Simulation summary

compound	symmetry	case	functional	remark	result
bare C54-TiSi2(001)	-	Ti atom (bonded to 4 O, and to 2 Si of the surface) of intact adsorbed Ti(OiPr)4, coverage 0.64 per nm²	RPBE ΔSCF on r²SCAN+rVV10 geometries	its lab check passed, but had no case like this; the thin slab distorts; the surface is metastable, as it has a lower form; less sure for a transition metal in a compound	Ti 2p3/2 chemical shift referenced to the substrate's own Ti 2p3/2 line 1.85 eV
non-crystalline In-Zn oxide of metal composition In:Zn = 1:3	-	Zn atom (with a share of the trapped electrons; neighbours O at 1.96, 2.06 and 2.08 Å; nearest metal Zn at 2.62 Å; 1.84 Å from the defect) at an O vacancy holding one H (charge -1; as H on metal; the missing O was bonded to 1 In and 3 Zn; nearest metals In at 1.5 Å, Zn at 1.8 Å, Zn at 1.9 Å, Zn at 2.2 Å and In at 3.3 Å)	r²SCAN ΔSCF	not checked against measurements; a learned potential made the glass; it may ionize in a larger cell; metals trap two of the electrons, and in HSE06 such forms are almost never as stable as charge +1; without the cell's charged background, about 0.2 eV higher per unit of positive charge	Zn 2p binding energy relative to the average for zinc in the defect-free film 0.15 eV
Hf(HCl)CpNCl2 adsorbed on Hf/N-terminated HfN(100)	-	-	optB88-vdW//rev-vdW-DF2	the same calculation in rev-vdW-DF2 missed its lab check; an adsorbate's ring lies on the surface, and has nearly left its metal; some starts fell apart, so it may be short-lived	formation energy with Hf(s), CH<sub>4</sub>(g), HCl(g), NH<sub>3</sub>(g) and H<sub>2</sub>(g) as reference species -2.56 eV
diamond cubic silicon	Fd-3m	oxygen interstitial neighboring nitrogen at a substitutional site (O<sub>i</sub>–N<sub>Si</sub>), total magnetic moment 1 μB for q = 0 and 0 μB for q = -1	DD-r²SCAN	such values missed their lab check	E<sub>opt</sub> (vertical), electron photoionization to the conduction band from charge -1 0.44 eV; vertical emission energy for radiative hole capture at charge state -1 0.71 eV
reaction Ru(tmm)(CO)3* → Ru(tmm)(CO)2* + CO* on Ru(10-15) precovered with 8.9 O per nm²	-	1.69 nm² cell, tmm: trimethylenemethane	optB88-vdW//rev-vdW-DF2	the same calculation in rev-vdW-DF2 missed its lab check on clean surfaces' barriers; the layer has a lower arrangement that the search missed; the barrier may be far too high, as the path may not begin at the reactant's lowest pose; the layer rearranges into a higher form than its reference, and a lower one may exist; the search may have missed a lower arrangement of the layer; the clean surface's value is doubtful	E<sub>TS</sub>(covered) − E<sub>TS</sub>(clean), both relative to the gas phase 2.14 eV
short-circuited TiN(111)/wz-Al<sub>0.67</sub>Sc<sub>0.33</sub>N(0001)/TiN(111) heterostructure with each electrode terminated by its Ti plane	-	8 cation planes thick, ordered alloy with zigzag chains of the rarer cation, rock-salt TiN strained to fit the film, abrupt single-domain model, with Sc in place of all the outermost cations at its top interface	RPBE on r²SCAN+rVV10 geometries	not checked against measurements; the electrode is strained by up to 5.6%; carriers spilled into the film in r2SCAN+rVV10, so barriers and fields reflect a pinned band edge, not the interface	ferroelectric modulation of the two-interface mean electron barrier (P↑ minus P↓) 0.30 eV
gas-phase dissociative attachment (e + Mn(CF₃)(CO)₅ → CF₃⁻ + Mn(CO)₅)	-	-	ωB97M-V//ωB97X-D3(BJ)	not checked against measurements	thermodynamic threshold energy at 0 K 0.85 eV
anatase (titanium dioxide)	-	hydrogen interstitial neighboring an yttrium-on-titanium substitution (H<sub>i</sub>–Y<sub>Ti</sub>), charge +1, spin 1/2, about Cs symmetry, nucleus: Y with 6 O at 2.14 to 2.34 Å, part of the defect, 2.34 Å from the atom with the most spin	PBEsol on HSE06 geometries	a lower, rearranged state exists	Voronoi spin population of the atom -0.001 electrons
gaseous IrCl3Br	-	name: bromotrichloroiridium	G0W0@ωB97X-D3(BJ)//ωB97X-D3(BJ)	not checked against measurements; a ground state's spin is unsure	binding energy of occupied level 7, counted from the highest, with levels of like energy grouped 11.3 eV; binding energy of occupied level 8, counted from the highest, with levels of like energy grouped 11.3 eV; binding energy of occupied level 9, counted from the highest, with levels of like energy grouped 11.6 eV; binding energy of occupied level 10, counted from the highest, with levels of like energy grouped 11.7 eV; binding energy of occupied level 11, counted from the highest, with levels of like energy grouped 11.8 eV; binding energy of occupied level 12, counted from the highest, with levels of like energy grouped 12.1 eV
amorphous oxide with a metal composition of In:Ga:Zn = 2:3:1	-	Ga atom (neighbours O at 1.85, 1.87, 2.11 and 2.16 Å; H at 1.60 Å; nearest metal Ga at 3.30 Å; 1.6 Å from the defect) at an O vacancy holding one H (charge +1; as H on metal; the missing O was bonded to 2 In and 2 Ga; nearest metals Ga at 1.9 Å, Ga at 2.4 Å, In at 2.4 Å, In at 2.8 Å and In at 3.4 Å)	LAK ΔSCF on r²SCAN geometries	not checked against measurements; a learned potential made the glass; without the cell's charged background, about 0.2 eV higher per unit of positive charge	Ga 2p binding energy relative to the average for gallium in the defect-free film 0.19 eV
decomposition of Al(CH<sub>3</sub>)<sub>3</sub>* to Al(CH<sub>3</sub>)<sub>2</sub>* + CH<sub>3</sub>* on the (110) face of RhAl terminated by both aluminum and rhodium and carrying 15.8 Al adatoms per square nanometer	-	slab cell with a surface area of 1.01 nm²	r²SCAN+rVV10//rev-vdW-DF2	this method puts whole depositions too far uphill; the surface itself rearranges	reaction energy relative to isolated adsorbed species, without coadsorbate interactions -0.11 eV
amorphous InGaZnO4 with 6.9 OH per nm²	-	band of the Ga-O stretch of OH bonded to Ga (the higher in wavenumber of 2 such; one mode per cell) at the reacting site before the step O-H* + Si(OEt)4 → O-Si(OEt)3* + EtOH, 1.2 nm² cell	rev-vdW-DF2	such values missed their lab check in r2SCAN+rVV10; one small patch, and a learned potential made the glass	harmonic frequency 641 1/cm
a free-standing (001) film of 12 cation layers cut from polar orthorhombic (Pca21) ZrO2	-	polar axis c, 1×2 cell, with 1 × (O²⁻ added on the positive face and O²⁻ taken off on the negative face) per 53 Å² cell	LDA on r²SCAN+rVV10 geometries	not checked against measurements; rough, as the bare film leaves this phase	per-pair energy of adding charges to the surfaces of the bare film (negative means energetically favourable) 0.881 eV
gaseous Al(NH2)2Cl	-	-	ωB97X-D3(BJ)	-	μ 2.52 D
bare AlN(10-10)	-	surface Al atom (bonded to 3 N, and to O of the adsorbate; level with the adsorbate-free surface's top heavy atom; Al-N 1.87 to 1.90 Å, Al-adsorbate O 1.88 Å; one of 3 alike) beside intact adsorbed W(CO)6, coverage 1.08 per nm²	HSE06 ΔSCF on r²SCAN+rVV10 geometries	its lab check passed, but had no case like this; its calibration, in a metal, may not carry over; at best metastable, as a reacted form is lower; a bond of the surface opens	Al 2p3/2 binding energy (referenced to the vacuum level of the adsorbate-free surface, calibrated to one measured line) 78.77 eV
gaseous MnI(CO)5	-	name: pentacarbonyliodomanganese	binary-encounter-Bethe (BEB) theory on G0W0 levels//ωB97X-D3(BJ)	not checked against measurements	σ<sub>ion</sub> (total, electron impact, 10 eV) 0.636 Å²; σ<sub>ion</sub> (total, electron impact, 12 eV) 2.03 Å²; σ<sub>ion</sub> (total, electron impact, 15 eV) 3.86 Å²; σ<sub>ion</sub> (total, electron impact, 20 eV) 7.74 Å²; σ<sub>ion</sub> (total, electron impact, 30 eV) 14.9 Å²; σ<sub>ion</sub> (total, electron impact, 50 eV) 21.2 Å²
reaction Pt(CH3)(Cp)* → Pt(CH3)* + (Cp)* on Pt(111)	-	-	harmonic transition-state theory on optB88-vdW//rev-vdW-DF2	the same calculation in rev-vdW-DF2 missed its lab check on barriers; the saddle has no imaginary mode on a rigid slab	log10 of the backward rate constant in site⁻¹ s⁻¹ at 300 °C and unit coverages 9.0
Ir(MeCp)(cod) adsorbed on Ir(100)	-	cod: 1,5-cyclooctadiene	detailed balance with unit sticking on r²SCAN+rVV10//rev-vdW-DF2	the same calculation in rev-vdW-DF2 missed its lab check on binding energies	log10 of the rate constant for desorption in s⁻¹ at 200 °C -4.2; log10 of the rate constant for desorption in s⁻¹ at 300 °C -0.4; log10 of the rate constant for desorption in s⁻¹ at 400 °C 2.3
4H-silicon carbide	-	scandium-on-silicon substitution neighboring a nitrogen-on-carbon substitution (Sc<sub>Si</sub>–N<sub>C</sub>), 4H polytype, charge 0, on the C site with 4 Si at 1.88 to 1.90 Å and the Si site with 4 C at 1.88 to 1.89 Å, atom: Sc with 3 C at 2.10 to 2.14 Å and 1 N at 2.11 Å, part of the defect	r²SCAN ΔSCF	such values missed their lab check, which had only other elements	ΔE<sub>B</sub>(Sc 2p) relative to Sc_Si (q = -1) 0.93 eV; initial-state term of ΔE<sub>B</sub>(Sc 2p) (reference: Sc on the Si site, defect charge -1) 0.92 eV; core-hole screening contribution to the Sc 2p binding-energy shift with respect to substitutional Sc_Si with charge -1 0.01 eV
tantalum nitride	P-6m2	osmium interstitial (Os<sub>i</sub>)	optB86b-vdW on r²SCAN geometries	not checked against measurements	heat of solution of Os from bulk osmium 12.80 eV
the 180° domain wall on (21-30) in wurtzite AgI	-	an IDB* with a kink every 2½ cells, whose step moves those kinks	r²SCAN	not checked against measurements; the functionals may have ended in unlike forms of the wall	E<sub>DW</sub> 22.5 mJ/m²
wurtzite ZnO with aluminum substituted on 8.33% of cation sites and a compensating cation-vacancy concentration of 4.17% of cation sites	-	0 GPa, one Zn<sub>42</sub>Al<sub>4</sub>O<sub>48</sub> quasirandom supercell, spatially uniform +P to −P switching through P6_3/mmc	HSE06 on r²SCAN+rVV10 geometries	-	calculated bandgap energy (at the transition state) 2.79 eV
α-quartz silica	P3<sub>2</sub>21	lithium interstitial neighboring a zirconium-on-silicon substitution (Li<sub>i</sub>–Zr<sub>Si</sub>), total magnetic moment 1 μB for q = 0 and 0 μB for q = -1	DD-r²SCAN	a lower electronic state was found; one vibration describes it poorly; such values missed their lab check	S (q = 0, from the q = -1 geometry) 67; energy of the effective phonon mode at charge 0, 1D configuration coordinate for the 0/-1 transition 58 meV; S (q = -1, from the q = 0 geometry) 57; energy of the effective phonon mode at charge -1, 1D configuration coordinate for the 0/-1 transition 41 meV; PL band width W(0 K) for hole capture by the -1 state 0.55 eV
strontium fluoride	Fm-3m	cleavage fracture on (110) planes, fluorite structure, stepped cleavage in a 4.09 Å × 11.58 Å in-plane supercell	HSE06 on r²SCAN geometries	not checked against measurements	relaxed W<sub>sep</sub> (two-surface total, lowest-energy r2SCAN geometry found) 1.00 J/m2